DFT results

According to r2SCAN, Nb incorporated on the Te sublattice (Nb_Te) in Li2ZrTeO6 [R3, rhombohedral] (1 out of 4) has a unit cell dimension a of 5.170 Å, a length of lattice vector c of 13.95 Å, a mean distance between the dopant and its 6 nearest neighbours of 1.985 Å and an atomic volume change ΔΩ/Ω_0 of 0.719 %.

At the PBEsol+D3 level, ordered Si0.5Sn0.5 [I-4m2, tetragonal] shows a mean density of states in a window of roughly ±0.4 eV centred on E_F of 0.141 states/eV per atom.

According to PBE+D3(BJ), 6H-CdI2 [P3m1] has a unit cell dimension a of 4.241 Å, a length of lattice vector c of 20.45 Å, a mass per unit volume of 5.728 g/cm3, an avg. NN distance r_NN of 2.997 Å and an average layer spacing d_avg of 6.816 Å. In experiments on CdI2 (α), the density is 5.67 g/cm³.

According to LDA, Ta substituting for Nb in NbSi2 [P3112] (1 in 9) (remark: doubtful: it includes the strain energy of another functional's geometry) has an energy of substitution of 0.2 eV.

According to r2SCAN, the (10-10) surface of HfNbC2 [R-3m] (4.6 Å film) has a work function φ of 4.2 eV.

At the PBEsol level, Li2Mg (100) [Cmcm, orthorhombic] (9.8 Å thin film) shows a work function φ of 3.5 eV.

At the PBEsol level, a nanosheet of HfTeS (remark: doubtful: the cell and its end members may not have kept one structure) shows a mixing enthalpy ΔH_mix with respect to HfS2 and HfTe2 in the same 2D structure of 11.45 meV atom⁻¹.

At the revPBE level, the (111) surface of L12 MnPt3 [Pm-3m] (8.9 Å film) (remark: doubtful) shows a mean density of states in a window of roughly ±0.2 eV centred on E_F of 0.948 states/eV per atom.

At the r2SCANh level, ordered Sc0.5Al0.5N [P-4m2, tetragonal] shows a calculated max. energy gap near E_F of 3.340 eV and a calculated energy gap between occupied and unoccupied states of 3.340 eV.

At the PBE+D3(BJ) level, a sheet of ZrMoTeO8 [P3m1] (2 layers) (remark: doubtful) shows an electron band mass of 3.35 m0.

According to PBE, a neutral C-on-W antisite (site 2 of 2) in WSiC2 [P3m1] (32-atom cell) has an average outward relaxation of the first-neighbor shell around the defect of -0.428 Å and a largest host-atom relaxation distance of 0.577 Å.

At the PBE level, TaNb2C3 (001) [Immm, orthorhombic] (4.8 Å thin film) shows a surface energy of 3.1 J m⁻².

At the PBE level, a (100) surface slab of SrSi (ca. 9 Å thick, outermost strontium exchanged for scandium) shows a work function φ of 3.9 eV.

According to PBEsol, a neutral Al interstitial (Al_i) in BaFe2Al9 [P6/mmm, hexagonal] (supercell size: 24 atoms, reference: pure elements) has an energy of formation of 1.4 eV.

At the PBE+D3 level, SnPbGe2 (11-20) [P3m1, trigonal] (6.7 Å thin film) shows a work function φ of 4.7 eV.

According to r2SCAN+D3(BJ)-ATM, cubic SrF2 (311) [Fm-3m, cubic] (5.3 Å thin film) has an EA of 0.9 eV.